TiSi2N4 [P-3m1] / r²SCAN / density: 3.64 g/cm³ / cohesive energy: 6.06 eV/atom